Simulation summary

compound  space group  system  method  result
SrIrF₆  R3̄, no. 148  -  DFT (PBEsol)  density of states N(E) averaged over approximately EF ± 0.2 eV 0.974 states/eV per atom; spin polarization around the Fermi energy -98.93 %; G_VRH 7.51 GPa; aggregate Young's modulus Y (VRH) 13.29 GPa; elastic stiffness coefficient c11 12.43 GPa; elastic stiffness coefficient c12 -7.91 GPa
WMn₂Pt  P4/mmm, no. 123  -  DFT-LDA  density of states N(E) averaged over approximately EF ± 0.2 eV 0.952 states/eV per atom; average Fermi velocity 3.371 10⁵ m/s; spin polarization around the Fermi energy -10.73 %; largest atomic spin magnetic moment 0.792 Bohr magnetons
Ba₂TaSnO₆  P4/mmm, no. 123  +1.5% axial strain along [110] at fixed cross-section  r2SCAN meta-GGA  density of states N(E) averaged over approximately EF ± 0.2 eV 0.093 states/eV per atom; energy difference ΔE with respect to the unstrained lattice 2.692 meV/atom; uniaxial stress (tension positive) 3.947 GPa
Sc₂TiInO  P4/mmm, no. 123  lattice parameters set to Sc₂TiAlO values  TM  density of states N(E) averaged over approximately EF ± 0.2 eV 0.678 states/eV per atom; spin polarization around the Fermi energy -8.52 %; largest atomic spin magnetic moment 0.316 Bohr magnetons